DFT results

baddeleyite (zirconium(IV) oxide), Ta-Cl pair (TaZr–ClO), charge 0, spin 1, on the O site with 3 Zr at a mean 2.09 Å, about C1 symmetry, nucleus: Zr with 6 O at 2.03 to 2.26 Å and 1 Cl at 2.61 Å, 3.63 Å from the atom with the most spin
functional: PBEsol on HSE06 geometries
remark: hardly checked against measurements for such a metal; the isotropic part lacks core polarization
⁹¹Zr anisotropic hyperfine coupling constant b (A∥ = a + 2b): -0.51 MHz